Q: What does SevenNet-0 (machine-learned potential) give for a neutral silicon monovacancy (site 4 of 8) in monoclinic hafnium titanium tantalum silicide (HfTi₂TaSi₈) (space group Pm) (24-atom cell, μi = μi(pure element))?
A: The defect formation enthalpy ΔHf is 1.1 eV.